Computed values

orthorhombic Co4PtNi (Pmm2, #25) by hybrid DFT (HSE06) -> density of states N(E) averaged over approximately EF ± 0.2 eV 0.314 states/eV per atom, spin polarisation in the vicinity of the Fermi level -38.26 %, highest spin magnetic moment among all atomic sites 2.209 μ_B
Ru6Pt (R-3m) by r2SCAN+SOC -> density of states N(E) averaged over approximately EF ± 0.2 eV 1.073 states/eV per atom
CaPtAl, (10-10) film, about 12 Å thick (on the ordered crystal's own axes), with Sr for the outermost Ca by N12 (remark: doubtful) -> density of states N(E) averaged over approximately EF ± 0.2 eV 0.541 states/eV per atom
Cu3Sn, (111)-cut slab, thickness ≈ 9 Å by DFT (r2SCAN) -> density of states N(E) averaged over approximately EF ± 0.2 eV 0.406 states/eV per atom